When the (101) surface of CoNi6Ga (P4/mmm) is calculated with r2SCAN, the γ_surf is 2.30 J m-2.

We ran HSE06 on Na2CeO3 (C2/c) and found that its magnetization M is 0.00 μ_B/atom.

When Nb33B6N14 (10-10) (P321, trigonal) is calculated with PBEsol, the γ_surf is 3.02 J m-2.

When Ti7MnC8 (Fm-3m, cubic) is calculated with r2SCAN, the E_form is -0.82 eV atom⁻¹.

When Ni2FeRuO6 (R3) is calculated with r2SCAN+U, the incompressibility is 200 GPa.

When Si3As4 (P-43m) is calculated with r2SCAN, the V/N is 21.6 Å³ per atom.

We ran AFQMC on cohesion (with the RPA's size correction) on MgScZrN3 (P3m1, trigonal) and found that its auxiliary-field QMC cohesive energy E_coh is 6.12 eV atom⁻¹ and its fraction of the cohesive energy due to electron correlation is 40 %.

When CsNa2YBi2 (Pbcm, orthorhombic) is calculated with r2SCAN, the magnetization M is 0.00 μ_B/atom.